{"formula": "CF4 adsorbed on bare Pd(111)", "case": "coverage 0.95 per nm², intact", "xc": "r2SCAN+rVV10", "shortest nonbonded distance from adsorbate F to surface Pd [Å]": 3.08, "largest change in C-F bond length on adsorption [Å]": -0.003}